Calculated properties

Compound	System	Functional	Remark	Result
Si₀.₅Ge₀.₅(100)-(2×1) slab with every dimer atom bonded to a single H	etch step (*Si)2(*SiH)GeH + H2O(g) → (*Si)(*SiH)GeH(OH) + *SiH (H2O breaking the Ge-Si back bond), one Ge at the site coordinated before the step to H at 1.54 Å and Si at 2.40, 2.41 and 2.44 Å, 1.22 nm² simulation cell	RPBE//r2SCAN+rVV10	not checked against measurements; one random arrangement of the alloy	adsorption energy before reaction (negative if bound) 0.12 eV; reaction energy (from the separated reactants to the product) 0.99 eV
H-covered Si(001)-2×1	reaction SnCl4(g) + H* → SnCl3* + HCl(g) (exchange with a surface group; the two bonds swap partners) at a surface Si atom, 2.36 nm² cell	r2SCAN+rVV10	not checked against measurements	adsorption energy before reaction (negative if bound) -0.38 eV